First-principles data

At the HISS level, 2H-NbS₂ (P6₃/mmc, no. 194) (2H-type trigonal prismatic starting geometry) (remark: doubtful: it includes the strain energy of another functional's geometry) shows an energy relative to the P63/mmc phase of -18.98 meV per atom.

At the RPA@r2SCAN level, monoclinic InSe shows an energy relative to the P63/mmc phase of 10.68 meV per atom.